amorphous InGaZnO4 with 6.9 OH per nm², etch step HF(g) → F (on 1 In) + H (on 1 O) (HF splitting its H-F bond, starting over Zn and O), 1.16 nm² cell / rev-vdW-DF2//r2SCAN+rVV10 (remark: not checked against measurements; one patch of a glass that a learned potential made; the surface is metastable, as it has a lower form) / intrinsic activation energy (relative to the adsorbed reactant): 0.22 eV / transition-state energy vs. reactants at infinite separation: -0.55 eV / reverse activation barrier, Ea,rev: 0.18 eV
OH-terminated 4H-SiC(0001) (one OH per surface Si atom), reaction O-H* + MoOCl4 → O-MoCl4(OH)*, slab cell with a surface area of 0.98 nm² / rev-vdW-DF2//r2SCAN+rVV10 (remark: r2SCAN+rVV10 missed its lab check on barriers; a lower path may exist; an electron probably moves on adsorption; on the hexagonally stacked one of this polytype's two terraces) / Ea from the adsorbed state: 1.31 eV
H-terminated Si(001)-(2×1) under +1.5% in-plane strain, reaction Si3H8(g) + H* → SiH3* + Si2H6(g) (exchange with a surface group; the molecule's Si atom gives one of its own H atoms to the leaving group, and takes the surface's) at a surface Si atom, lateral cell area of 2.44 nm² / rev-vdW-DF2//r2SCAN+rVV10 (remark: not checked against measurements; the saddle covers only part of the step) / activation barrier from the adsorbed state: 1.80 eV / saddle-point energy relative to the separated reactants: 1.34 eV / barrier for the back reaction of the adsorbed products: 1.85 eV / energetic span of the reaction path, desorption included (largest rise from any state to a later one): 1.80 eV
(0001)-oriented Ru with a (2×2) superstructure of hcp-bound O (one O per four surface Ru atoms), reaction BuSH → SBu* + H* (by S-H scission, on the surface's metal atoms; BuSH = butanethiol), slab cell with a surface area of 1.01 nm² / r2SCAN+rVV10 (remark: this method missed its lab check on barriers) / Ea from the adsorbed state: 0.57 eV / ETS − E(separated reactants): -1.34 eV
otherwise clean Si0.5Ge0.5(001)-2×1, strained to the lattice of Si (−2.0%), reaction Ge2H5* → GeH2* + GeH3* (decomposition of an adsorbed fragment; the group's GeH3 moves to a surface Si atom that is two bonds from its site, and its Ge atom bonds to a surface Si atom that is bonded to its site) at the two atoms of one dimer (Si-Ge2H5 and Si-H), 2.36 nm² cell / rev-vdW-DF2//r2SCAN+rVV10 (remark: r2SCAN+rVV10 missed its lab check on barriers; one random arrangement of the alloy; the saddle covers only part of the step) / E_act: 1.93 eV
hydroxylated α-cristobalite SiO2(101) (4.9 OH/nm², single silanols), etch step (*O)3Si(NH2) + HCl(g) → (*O)2SiCl(NH2) + *OH (HCl breaking the Si-O back bond), 1.63 nm² slab model / rev-vdW-DF2//r2SCAN+rVV10 (remark: r2SCAN+rVV10 missed its lab check on barriers) / energy barrier from the adsorbed reactants to the transition state: 1.44 eV / relative TS energy (separated reactants = 0): 1.08 eV / reverse activation barrier: 0.01 eV / overall energy barrier (largest rise from any state to a later one): 1.44 eV
Co(0001) with 1.2 Cl/nm² on the terrace, etch step *Co + *Cl → CoCl(g) (the Co is an adatom, and takes Cl from the terrace), A = 0.84 nm² per surface cell / RPBE//r2SCAN+rVV10 (remark: not checked against measurements) / E_act: 0.29 eV / ETS − E_products(ads): 0.14 eV
LaF3(0001) surface, ligand transfer F* + Si(CH3)4 → CH3* + SiF(CH3)3, which hands CH3 to a top La atom (originally bonded to 9 F), A = 1.33 nm² per surface cell / r2SCAN+rVV10 (remark: this method missed its lab check on barriers) / intrinsic activation energy (relative to the adsorbed reactant): 2.11 eV / transition-state energy vs. reactants at infinite separation: 1.58 eV